Simulation summary

thermal ALD of RuSi on Ru/Si-terminated CsCl-type RuSi(110) from RuCp2, then SiH3CH3, doses: 10 Pa for 2 s then 100 Pa for 10 s, with 5 s purges by a mean-field microkinetic model on rev-vdW-DF2 (worse than guessing on published processes) (remark: this model missed its lab check; growth from the precursor alone may be false; the model has no sink for the precursor's carbon, so any that stays limits growth; no growth of RuSi, with solid C favoured; that may be false, as this functional puts deposition too far uphill; not yet steady) → net GPC (Ru, 100 °C) 0.00 atoms/nm², net GPC (Si, 100 °C) 0.012 atoms/nm²
the reaction Al(C2H5)2I* → Al(C2H5)I* + C2H5* on Al-terminated θ-CuAl2(001) by rev-vdW-DF2 (remark: this method missed its lab check) → activation barrier relative to the adsorbed reactant 0.28 eV, ETS relative to the gas-phase reactant -1.28 eV
NF3 adsorbed on Si(111), with one H on each top Si atom, coverage 0.87 per nm², intact by rev-vdW-DF2//r2SCAN+rVV10 (remark: not checked against measurements; at best metastable, as a reacted form is lower in r2SCAN+rVV10) → adsorption energy (negative if bound) -0.12 eV
polar orthorhombic Hf₀.₅Zr₀.₅O₂ (space group 29) with a cation-site Ti fraction of 6.25%, (001) film, -1% biaxial strain, one Hf₁₅Zr₁₅Ti₂O₆₄ SQS by r2SCAN+rVV10 → ECN(O) 3.4, mean bond length of oxygen atoms 2.119 Å
reaction of [TaO(OH)₃(H₂O)₂] with C₂H₈O₇P₂ in water to give [Ta(C₂H₆O₇P₂)(OH)₃(H₂O)] and 2 H₂O, ligand, in any protonation state: 1-hydroxyethane-1,1-diphosphonate by PBE0-D3(BJ)/SMD//B3LYP-D4 with 12 explicit outer waters (remark: not checked against measurements, and ωB97M-V/SMD's mean absolute error on binding constants is 1.8 log units) → log K at 25 °C 10.7
amorphous In-Ga-Zn oxide (In:Ga:Zn = 1:1:2), In atom (neighbours O at 2.03, 2.06, 2.13 and 2.14 Å; nearest metal Zn at 3.12 Å; 2.73 Å from the defect) at an O vacancy (charge +1; the missing O was bonded to 3 In and 1 Zn; nearest metals Zn at 1.9 Å, In at 2.1 Å, In at 2.4 Å, In at 2.7 Å and Zn at 3.6 Å) by r2SCAN meta-GGA (remark: a learned potential made the glass; it may ionize in a larger cell; this form is never the stable one in HSE06) → s contribution to the local spin moment in the PAW sphere 0.005 electrons, l = 1 projected spin population in the atom's PAW augmentation sphere -0.001 electrons, d-orbital spin population in the atom's PAW sphere 0.001 electrons
gaseous SeF⁺, triplet, cation of: selenium monofluoride by PBE0-D3(BJ)//ωB97X-D3(BJ) (remark: the singlet is spin-contaminated, so the true gap is probably about twice this) → ΔE_elec(singlet − triplet) 0.39 eV
hydroxylated α-cristobalite SiO₂(101) with 4.9 single silanols per nm², etch step (*O)Si(OH)3 + H2O(g) + H2O(g) → *OH + H2O(g) + Si(OH)4(g) (H2O breaking the last Si-O back bond, with a second H2O as the proton's relay; once the site has reacted with 2 H2O), periodic surface cell, 1.63 nm² in area by ωB97M-V//r2SCAN+rVV10 (remark: not checked against measurements) → total adsorption energy of both molecules before reaction, negative if bound -1.36 eV, reaction energy from the separated reactants to the separated products 0.69 eV, most favorable ΔEr among the sites examined, with reactants and products both at infinite separation 0.63 eV, energy of reaction from the isolated reactants to the adsorbed products, without desorption -1.08 eV, total desorption energy of both gaseous products 1.77 eV
bare W(110) slab, Mo(C6H6)2 adsorbed on a full inhibitor layer of acetic acid (bound by AcOH → C2H3O2* + ½ H2; 7.4 per nm²), 1.48 nm² of surface per supercell by rev-vdW-DF2//r2SCAN+rVV10 (remark: not checked against measurements; a structure isn't fully relaxed) → energy change on adsorption of the intact molecule (negative if bound) -0.36 eV
the reaction Hf(N(CH3)2)(NH)* → Hf(N(CH3)2)N* + H* on Hf/N-terminated HfN(100) by harmonic transition-state theory on optB88-vdW//rev-vdW-DF2 (remark: the same calculation in rev-vdW-DF2 missed its lab check on barriers; the program warned about an electronic state; the barrier may be too low, as DFT didn't follow the whole path) → log10 k_fwd (s⁻¹) at 200 °C 1.1, log10 k_fwd (s⁻¹) at 300 °C 3.2, log10 k_fwd (s⁻¹) at 400 °C 4.6, log10(k_rev/s⁻¹) at 300 °C, per site at unit coverages 6.0
F on O's site in amorphous In-Zn oxide (In:Zn = 1:5), at an O site originally bonded to Zn at 1.98 Å, Zn at 2.01 Å, In at 2.16 Å, In at 2.23 Å by DD-PBE0 (remark: a learned potential made the glass; not checked against measurements; one site in one model) → ΔE for filling V_O with ½F₂ (q = 0 → +1, EF = E_CBM, negative if favorable) -4.35 eV, ΔE for filling V_O with ½F₂ (q = +2 → +1, EF = E_CBM, negative if favorable) -5.07 eV
otherwise hydrogen-covered (0001) face of 4H-SiC with bilayer steps, reaction B(CH3)3(g) → B(CH3)2* + CH3* (dissociative adsorption; B(CH3)2 goes to the C atom and CH3 to the Si atom) at an atom of a step's edge and a top atom bonded to it (bare C and bare Si), slab model with a 2.62 nm² lateral cell by r2SCAN+rVV10 (remark: not checked against measurements) → adsorption energy before reaction (negative if bound) -0.49 eV, overall reaction energy, from the separated reactants to the product -2.49 eV
corundum (aluminum oxide), C interstitial defect, charge 0, C1 symmetry, local vibrational mode: the 2nd highest of 2, an asymmetric Al-C-Al stretch by r2SCAN meta-GGA (remark: its lab check passed, but had no case like this) → harmonic isotopic shift Δν relative to ¹²C on ¹³C labeling of the defect's C atom -26.2 cm⁻¹
interstitial H in a stack of orthorhombic Hf0.5Zr0.5O2 between TiN(111) electrodes, 1.8 Å from the electrode's outer plane at interface 2, 6.3×10¹³ per cm² by r2SCAN meta-GGA (remark: one site in one model) → defect-induced gain in Bader electrons of the electrode -0.16, distance from the H atom to its nearest bonded neighbour, Ti 1.79 Å, Q_Bader(H) -0.66 e
gas-phase electron–MoCl₂(NH₂) collision process yielding the MoCl(NH₂)⁺ fragment ion, a neutral Cl atom and 2 free electrons by r2SCAN-D4//ωB97X-D3(BJ) (remark: not checked against measurements) → 0 K thermochemical limit for the reaction 11.84 eV
amorphous HfO₂ with 6.7 OH per 100 Å² of surface, reaction O-[C6H11]* + HfCl4 → O-HfCl3* + [C6H11]Cl at a full inhibitor layer of 3-hexyne (bound by hexyne + H* → C6H11*; 2.5 per nm²), less one molecule per cell,, 1.19 nm² of surface per supercell by HSE06-D3(BJ)//r2SCAN+rVV10 (remark: not checked against measurements; one patch of a glass that a learned potential made) → ΔE‡ relative to the separated reactants 0.06 eV, activation energy from the adsorbed state 2.05 eV, energy change of reaction from isolated reactants to adsorbed products -0.95 eV, reaction energy from the separated reactants to the separated products -0.03 eV